Calculated properties

compound, case, theory, result
monoclinic HfO2, "Sn_Hf-N_O complex, charge +2, spin 1/2, on the O site with 3 Hf at a mean 2.08 Å, about C1 symmetry", DFT-HSE06, net spin on all the Hf atoms 0.01 electrons; net spin on all the N atoms 0.78 electrons; net spin on all the O atoms 0.21 electrons; net spin on all the Sn atoms 0.00 electrons
Q³ α-cristobalite SiO2(101) surface (4.9 SiOH nm⁻²), "band of the Si-O stretch of O bonded to Si and Zr (one mode per cell) at the reacting site before the step Zr-O-H* + Hf(NMe2)4 → Zr-O-Hf(NMe2)3* + HNMe2 (earlier: ZrCl4 binds at O-H and loses Cl as HCl, then H2O replaces the grafted group's Cl with OH, releasing HCl (three times)), 1.6 nm² cell", r2SCAN+rVV10, mean length of the stretching bonds 1.609 Å; Cartesian force constant between the bond's two atoms (along the bond) 26.2 eV/Å²; share of the named motion in the band 45 %